DFT (r2SCAN) gives S5SeZn6 in Pmm2, no. 25 (remark: without LO-TO splitting) a highest-frequency Γ mode without LO–TO splitting of 338 cm⁻¹.